First-principles data

At the rev-vdW-DF2 level, C on Se's site beside C on Se's site across the layer in free-standing monolayer 2H-WSe2 (remark: such values missed their lab check) shows a (0/−1) defect level above the top of the valence band of 0.69 eV, a (0/−1) defect level below the bottom of the conduction band of 0.91 eV, a defect level ε(0/-1) with respect to the vacuum level of -4.62 eV, a (−1/−2) defect level above the top of the valence band of 1.64 eV, a (−1/−2) defect level below the bottom of the conduction band of -0.04 eV and a defect level ε(-1/-2) with respect to the vacuum level of -3.67 eV.
At the r²SCAN molecular dynamics level, the recoil ejection of F from the surface of F-bearing amorphous HfO₂, rearranged (kick along the outward normal to the F atom, which has 2 F-Hf bonds to the surface and lies 1.66 Å below the highest atom, 1.19 nm² cell at 0 K) (remark: not checked against measurements; the fragment may still share charge with the slab where its flight was stopped; a learned potential made the glass; from the kinematics of one elastic head-on hit from behind, so not a sputtering threshold) shows a He ion energy required to give the threshold recoil in a head-on elastic collision of 17.1 eV, a Ne ion energy required to give the threshold recoil in a head-on elastic collision of 9.87 eV, an Ar ion energy required to give the threshold recoil in a head-on elastic collision of 11.3 eV, a Kr ion energy required to give the threshold recoil in a head-on elastic collision of 16.4 eV, a Xe ion energy required to give the threshold recoil in a head-on elastic collision of 22.3 eV and a minimum electron kinetic energy needed to reach the recoil threshold of 79.2 keV.
At the rev-vdW-DF2 level, an adjacent Zr-on-Mo and O-on-S substitution pair in suspended monolayer 2H-MoS₂ (remark: not checked against measurements) shows a pair binding energy for neutral defects (energy cost of separating the pair) of 0.60 eV.
At the r²SCAN-D4/SMD//B3LYP-D4 with no outer waters level, the aqueous conversion of [WO(C2HO4)(C2O4)2(H2O)]⁻ (pentagonal bipyramidal, singlet, ligand bound by 5 carboxyl O, protonated at carboxyl O) to [WO(C2HO4)(C2O4)2]⁻ (pentagonal bipyramidal, singlet, ligand bound by 6 carboxyl O, protonated at carboxyl O) (balanced by liquid water; ligand, in any protonation state: oxalate) (remark: not checked against measurements) shows a ΔG° at 25 °C of -2.9 kJ/mol.
According to harmonic transition-state theory on RPBE//rev-vdW-DF2, RhCl(CO)₂* + Al* → Rh(CO)₂* + AlCl* on Rh(111) predosed to 11.9 Al per nm² (1.01 nm² cell) (remark: a bond is so stretched that an adsorbate may be little more than its pieces; an adsorbed state may be short-lived; it may split as it lands; the surface itself rearranges; the layer rearranges into a higher form than its reference, and a lower one may exist; the search may have missed a lower arrangement of the layer; the barrier may be too low, as DFT didn't follow the whole path; no saddle, as the path falls straight to the products; may be too fast, as any rise to the separated fragments isn't counted) has a log10 of the forward rate constant in s⁻¹ at 200 °C, per site at unit coverages of 11.9, a log10 of the forward rate constant in s⁻¹ at 300 °C, per site at unit coverages of 11.9 and a log10 of the forward rate constant in s⁻¹ at 400 °C, per site at unit coverages of 12.0.
According to B3LYP-D4/C-PCM, the third intermediate in the aqueous cleavage of the Si-O bond of SiF3-OGa(OH)2(H2O) (a cluster model of a silicate of Ga) by H3PO4 (3 further explicit waters, etchant at 1 mol/L, associative path; at this point: adduct) has a Si–O distance to the leaving group of 1.801 Å.
At the HSE06 ΔSCF on r²SCAN geometries level, C on Ge's site next to In on Ge's site in diamond-cubic Ge (Fd-3m) (at the measured lattice, charge -1, atom: Ge with 1 C at 2.05 Å and 3 Ge at 2.48 to 2.51 Å, 2.1 Å from the defect) (remark: such values missed their lab check; one k-point can split like atoms by about 0.3 eV) shows a change in germanium 2p binding energy from its perfect-crystal value of 0.12 eV.
At the r²SCAN with semicore states level, a Ga atom (bonded to 4 O at 1.82 to 1.86 Å) (the 2nd highest in coupling of 3 such) in non-crystalline In–Ga–Zn oxide with [In]:[Ga]:[Zn] = 1:1:2 (defect-free, quenched sample 7) (remark: such values missed their lab check; a learned potential made the glass) shows a quadrupole interaction constant C_Q of the ⁷¹Ga nucleus of -10.5 MHz.
According to LAK on r²SCAN geometries, an O atom (bonded to 3 In and 1 Ga; to 3 In without the defect; 2.19 Å from the defect) at an O vacancy holding two H (charge 0; as two H on metals; the missing O was bonded to 2 In and 1 Ga; nearest metals Ga at 1.7 Å, In at 2.2 Å, In at 2.2 Å, In at 3.6 Å and Ga at 3.7 Å) in amorphous In-Ga mixed oxide with a molar In-to-Ga ratio of 1:1 (remark: such values missed their lab check; a learned potential made the glass) has a ¹⁷O quadrupole coupling constant (C_Q) of 1.65 MHz.
According to r2SCAN, a V_O–2H complex near the a-SiO₂/β-Ga₂O₃(2̄01) interface (1.0 Å into the β-Ga2O3 from interface 1) (remark: one site in one model; not checked against measurements) has an E_B (positive = exothermic binding) from 2 atomic H, same charge 0 on both sides of the reaction of 5.95 eV and a binding energy (positive if bound) relative to 2 free H atoms (Fermi level at the CBM of β-Ga2O3) of 5.95 eV.
According to HSE06, an O vacancy in the interfacial region between an amorphous Al₂O₃ film and the ZnO(112̄0) substrate (0.6 Å into the ZnO from interface 2, at a site bonded to 1 Al + 3 Zn) (remark: one site in one model; this method missed its lab check) has a +2/0 CTL relative to the ZnO VBM of 2.51 eV, an E_C − E_t (+2/0, ZnO) of 0.01 eV, a thermodynamic charge-state transition energy (+2/0) measured from the valence band top of amorphous Al₂O₃ of 3.11 eV and a trap level (+2/0) below E_C of a-Al₂O₃ of 2.32 eV.
According to ωB97M-V//r²SCAN+rVV10, the reaction Al(CO)* + 3 F* → Al vacancy + AlF3(CO)(g) at a top Al atom (originally bonded to 5 F) on amorphous AlF3 (1.39 nm² cell) (remark: not checked against measurements; a state may be metastable; one site of one small amorphous model) has a desorption energy of the volatile etch product of 3.60 eV.